First-principles data

[LAK] Al₃BiTe₂ (I4/mmm): calculated band gap = 0.00 eV
[r²SCAN0] tetragonal palladium(II) sulfide: calculated band gap = 1.66 eV [measured: band gap = 1.6 eV]
[r2SCAN meta-GGA] Sn₃Ge₁₂Pb (P3m1), [112̄0] axis strained uniaxially by -0.5%: calculated band gap = 0.00 eV
[DFT-LDA] Pb₂Sc₂O₅ (Pbam), at 6 GPa: calculated band gap = 1.57 eV
[optB88-vdW] Hf₄CoP (P4/mcc), [001] axis strained uniaxially by -1.5%: calculated band gap = 0.00 eV
[DFT (PBEsol)] Rb₂SrZn₂S₄ (C2/m), lattice fixed to that of Cs₂SrZn₂S₄: calculated band gap = 2.04 eV
[DFT (PBEsol)] InBi (indium bismuthide) (P4/nmm), (100)-plane biaxial strain: -1.2%: calculated band gap = 0.00 eV
[WC] Ba₃SrGe₂O₈ (Amm2), under +4.5% shear between [100] and [010]: calculated band gap = 2.45 eV